Computed values

Formula, Symmetry, Case, Functional, Remark, Result
freestanding 1T-HfSe2 monolayer with one Pd adatom, -, -, HSE, depends on the cell's size; the carrier is lower when delocalised; such values missed their lab check, ε(2+/+) − Ev -0.44 eV; Ec − ε(2+/+) 1.80 eV; absolute (+2/+1) transition level (vacuum level = 0) -6.58 eV; ε(+/0) − Ev -0.31 eV; Ec − ε(+/0) 1.67 eV; absolute (+1/0) transition level (vacuum level = 0) -6.45 eV
rhombohedral indium gallium zinc oxide, "R3m, #160", "As_O, RTA at 300 K, ordered model, O site with 1 Ga and 3 Zn neighbors, q = -1, defect density 1e20 cm⁻³, without phonon-carrier scattering", HSE06 (partly with r2SCAN force constants) + T-matrix and Boltzmann transport, "the same calculation in r2SCAN missed its lab check on dopants that give free carriers; the defect's scattering is probably a little low; the change in the bonds probably reaches beyond the atoms calculated; the real, disordered material conducts heat much less well", phonon frequency at 50% cumulative lattice thermal conductivity 1.3 THz; phonon mean free path Λ corresponding to a normalized cumulative thermal conductivity of 50% 210 nm
[Sr(C2O4)(OH)(H2O)5]− in water, -, "distorted dodecahedral, singlet, ligand bound by 2 carboxyl O; ligand, in any protonation state: oxalate", B3LYP-D4/C-PCM with no outer waters, -, highest vibrational wavenumber in the harmonic approximation 3848 1/cm
amorphous Ga-Zn oxide (Ga:Zn = 5:1), -, "O atom (bonded to 3 Ga at 1.87 to 1.95 Å), defect-free, quenched sample 5", LAK on r2SCAN geometries, such values missed their lab check; a learned potential made the glass, ¹⁷O quadrupolar coupling constant C_Q 5.34 MHz
"HBr-adsorbed Cu2O(111) (surface density 7.3 HBr nm⁻², no preadsorbed species)", -, "removal of one surface atom as H2O(g), surface area of 1.24 nm² per cell", rev-vdW-DF2//r2SCAN+rVV10, "not checked against measurements; a rebuilt layer, which a real surface needn't reach; an upper bound", "minimum removal energy over the sites sampled, any ligands coming from the surface 0.39 eV"
hydroxylated (0001) surface of α-Al2O3 with a bridging OH density of 15.3 nm⁻², -, "surface O atom (bonded to H and 2 Al, and to Ni of the adsorbate; donating 2 H bonds to O; 0.1 Å above the adsorbate-free surface's top heavy atom) beside the adsorbed product of the step Ni(CO)4 → Ni(CO)3* + CO, surface coverage 0.73 nm⁻²", r2SCAN on r2SCAN+rVV10 geometries, the product may have lower forms, Bader charge on O in the ground state -1.47 e; atoms-in-molecules (AIM) charge on O with the core vacancy present and its charge counted -0.94 e
rhombohedral PZT 50/50, "R3m, #160", Fe_Ti, HSE, -, "minimum Fe–O interatomic distance in charge state +1 1.78 angstrom; Fe off-site displacement, q = +1 0.11 angstrom; minimum Fe–O interatomic distance in charge state -1 1.95 angstrom; Fe off-site displacement, q = -1 0.03 angstrom; minimum Fe–O interatomic distance in charge state -4 1.99 angstrom; Fe off-site displacement, q = -4 0.08 angstrom"
monoclinic hafnia, "P2_1/c, #14", "N_O–Nb_Hf complex, charge +1, spin 1/2, on the O site with 3 Hf at a mean 2.08 Å, about C1 symmetry, nucleus: Hf with 6 O at 2.02 to 2.25 Å and 1 N at 2.23 Å, 2.23 Å from the atom with the most spin", r2SCAN on HSE06 geometries, hardly checked against measurements for such a metal; this charge is never the stable one; the isotropic part lacks core polarization, isotropic component of the ¹⁷⁷Hf hyperfine tensor -16.9 MHz; ¹⁷⁷Hf anisotropic hyperfine parameter b (A∥ = a + 2b) -0.62 MHz